First-principles data

TiN(111), with a full layer of NH in the places of the next N, reaction N-H* + Ru(dmbd)(CO)3 → N-Ru(CO)3(dmbd·H)* (Ru(dmbd)(CO)3 = tricarbonyl(2,3-dimethylbutadiene)ruthenium), 0.93 nm² cell, gas at 10 Pa
functional: transition-state theory on rev-vdW-DF2//r²SCAN+rVV10
remark: this method missed its lab check on sticking probabilities; a structure isn't fully relaxed; crowded by its periodic images; the path was followed in a higher electronic state; with estimated vibrations
log10 of the first-order rate constant for reaction of the adsorbed species, in s⁻¹, at 250 °C: -5.2

clean distorted cubic-phase TaN(100), reaction [C2H3O2]* + MoO2Cl2 → Cl* + [C2H3O2]MoO2Cl* at a full inhibitor layer of acetic acid (bound by AcOH → C2H3O2* + ½ H2; 5.2 per nm²), 1.54 nm² supercell
functional: rev-vdW-DF2//r²SCAN+rVV10
remark: not checked against measurements; an unconfirmed saddle; the adsorbed precursor is ionized, so this holds only at about one per cell; the ideal slab's distortion is peculiar to this cell
E_a from the adsorbed state: 1.30 eV

clean ruthenium (0001) surface, reaction HfCp(NMe2)3 → C11H22HfN3* + H* (by C-H scission; HfCp(NMe2)3 = (cyclopentadienyl)tris(dimethylamido)hafnium) at a full inhibitor layer of octylphosphonic acid (bound by OctPO3H2 → PC8H18O3* + ½ H2; 5.7 per nm²), 1.57 nm² supercell
functional: r²SCAN+rVV10
remark: not checked against measurements; a structure isn't fully relaxed; a surface atom is drawn up, over an unknown barrier; from a constrained structure, not a true saddle
transition-state energy referenced to the reactants at infinite separation: 8.55 eV
E_a from the adsorbed state: 9.05 eV
change in transition-state energy due to the inhibitor (inhibited − uninhibited, most favorable site on each): 11.61 eV

SiO2(101) (α-cristobalite, NH2 coverage 4.9 nm⁻²), bis(cyclopentadienyl)ruthenium adsorbed, 1.63 nm² supercell
functional: rev-vdW-DF2//r²SCAN+rVV10
remark: not checked against measurements; the slab has a lower form; the surface is metastable, as it has a lower form
E_ads of the molecule (negative = bound): -0.69 eV

non-crystalline HfO2 with 6.7 surface OH groups per square nanometer, reaction HfCl4 → HfCl3* + Cl* at a full inhibitor layer of methanethiol (bound by MeSH + OH* → CH3S* + H2O; 3.3 per nm²), 1.19 nm² supercell
functional: rev-vdW-DF2//r²SCAN+rVV10
remark: not checked against measurements; from a constrained structure, not a true saddle; one patch of a glass that a learned potential made; the constraint may raise the top
transition-state energy referenced to the reactants at infinite separation: -0.35 eV
E_a from the adsorbed state: 0.92 eV
change in transition-state energy due to the inhibitor (inhibited − uninhibited, most favorable site on each): 1.41 eV

a-Si3N4 slab terminated by NH2 (4.3 nm⁻²) and NH (4.3 nm⁻²), reaction C8H18O3P* + H* → C8H18 + HO3P* at a full inhibitor layer of octylphosphonic acid (bound by OctPO3H2 + NH2* → PC8H18O3* + NH3; 4.3 per nm²), 1.16 nm² supercell
functional: HSE06-D3(BJ)//r²SCAN+rVV10
remark: r2SCAN+rVV10 missed its lab check on layers' densities and losses; its edge-sharing tetrahedra may be unusually reactive; one patch of a glass that a learned potential made; other bonds change too; the slab has a lower form
ΔE_r (products adsorbed on the surface): 2.79 eV
reaction energy to the separated products: 3.36 eV
by-product desorption energy: 0.57 eV

amorphous MoO3 slab with a surface OH density of 4.1 per nm², modeling the native oxide on molybdenum, reaction Mo(MeCp)(CO)2(NO) → Mo(CO)2(NO)* + MeCp* (Mo(MeCp)(CO)2(NO) = dicarbonyl(methylcyclopentadienyl)(nitrosyl)molybdenum), 10 Pa gas pressure, 1.46 nm² cell
functional: transition-state theory on HSE06-D3(BJ)//r²SCAN+rVV10
remark: r2SCAN+rVV10 missed its lab check on sticking probabilities; a lower path may exist; a structure isn't fully relaxed; one patch of a glass that a learned potential made; other bonds change too; the saddle may be that of another motion; with estimated vibrations
log10(r_net / s⁻¹) per site at 150 °C, competing reactions neglected: -19.0
log10(r_net / s⁻¹) per site at 250 °C, competing reactions neglected: -15.8
log10(r_net / s⁻¹) per site at 350 °C, competing reactions neglected: -13.7
log10(r_net / s⁻¹) per site at 450 °C, competing reactions neglected: -12.8

wurtzite CoO(0001) with 5.7 bridging OH per nm² (a model of cobalt's native oxide), reaction O-[C3H9Si]* + HfCl4 → O-HfCl3* + [C3H9Si]Cl at a full inhibitor layer of (dimethylamino)trimethylsilane (bound by SiMe3(NMe2) + H* → SiC3H9* + C2H7N; 2.8 per nm²), less one molecule per cell,, 1.40 nm² cell, gas at 10 Pa
functional: transition-state theory on rev-vdW-DF2//r²SCAN+rVV10
remark: not checked against measurements; a higher saddle may lie on the way; from a constrained structure, not a true saddle; this method nearly closes the oxide's gap; with estimated vibrations
log10 of the first-order rate constant for reaction of the adsorbed species, in s⁻¹, at 250 °C: -7.7

amorphous WO3 with 4.1 OH per nm² (a model of tungsten's native oxide), carrying the product of O-H* + Ru(EtCp)(dmpd) → O-Ru(EtCp)* + Hdmpd, reaction Ru(EtCp)* + H2 → RuH* + EtCpH, 1.46 nm² supercell
functional: r²SCAN+rVV10
remark: one patch of a glass that a learned potential made; the precursor's own reaction is doubtful
atoms-in-molecules (AIM) charge of the reacting Ru atom at the transition state: 0.94 e

bare W(110), trimethylaluminium adsorbed on a full inhibitor layer of butanethiol (bound by BuSH → C4H9S* + ½ H2; 6.1 per nm²), 1.48 nm² cell, gas at 10 Pa
functional: transition-state theory on optB88-vdW//r²SCAN+rVV10
remark: not checked against measurements; with estimated vibrations
log₁₀ of the equilibrium fractional surface coverage of the undissociated molecule at 250 °C, reactions excluded: -8.5

bare Cu(111), reaction [C4H9S]* + HfCp(OMe)3 → OMe* + [C4H9S]Hf(C5H5)(OMe)2 (HfCp(OMe)3 = (cyclopentadienyl)trimethoxohafnium) at a full inhibitor layer of butanethiol (bound by BuSH → C4H9S* + ½ H2; 6.1 per nm²), 1.48 nm² cell, gas at 10 Pa
functional: transition-state theory on optB88-vdW//r²SCAN+rVV10
remark: not checked against measurements; a surface atom is drawn up, over an unknown barrier; an inhibitor lifts off the surface, over an unknown barrier; from a constrained structure, not a true saddle; with estimated vibrations
Arrhenius activation energy for reaction from the adsorbed state (250 °C): 3.33 eV
log10 of the first-order rate constant for reaction of the adsorbed species, in s⁻¹, at 250 °C: -21.6
log10 γ (γ = reaction probability per collision) at 250 °C: -35.1

Mo(110)-(2×1)-O (0.5 ML, threefold hollow sites), reaction MoCl5 → MoCl4* + Cl* at a full inhibitor layer of (dimethylamino)trimethylsilane (bound by SiMe3(NMe2) → SiC3H9* + C2H6N*; 1.1 per nm²), less one molecule per cell,, 1.82 nm² supercell
functional: optB88-vdW//r²SCAN+rVV10
remark: not checked against measurements; other bonds change too
reaction energy before product desorption, relative to the separated reactants: -3.85 eV